Computed values

PBEsol predicts that Ti$_2$TaWN$_2$ (P4mm, tetragonal) (remark: without LO-TO splitting) has a top zone-centre optical mode of 588 cm⁻¹.

PBEsol gives ordered InSb$_{0.75}$P$_{0.25}$ (Cm, monoclinic) (on the lattice of In4As3P) (remark: without LO-TO splitting) a top zone-centre optical mode of 344 cm⁻¹.

Measurements on Al0.2Ga0.8N (alloy, P63mc) find an optical gap of 3.88 eV (film, 298 K, n-type, on sapphire, transmission cut-off near 320 nm, optical transmission). PBEsol0 gives Ga4AlN5 (R3m) a calculated bandgap of 4.15 eV.

PBEsol+DMFT gives L10 CoPt (P4/mmm, tetragonal) a largest long-lived d-shell local moment in the paramagnetic state of 1.413 μB, an instantaneous d-shell moment (maximum over sites) of 1.852 μB and a ratio of the quasiparticle effective mass to the band mass of 3.300.